Co migration by the interstitial mechanism in ZrB2 in P6/mmm was studied in RPBE on r2SCAN geometries (remark: not checked against measurements; may not be converged with the cell's size), where its solution energy at the highest saddle (against bulk Co) equals 7.61 eV. Within RPBE on r2SCAN geometries, titanium interstitial migration in tungsten silicide (WSi$_{2}$) in I4/mmm (remark: not checked against measurements; may not be converged with the cell's size) is found to have a solution energy at the highest saddle (against bulk Ti) of 7.36 eV.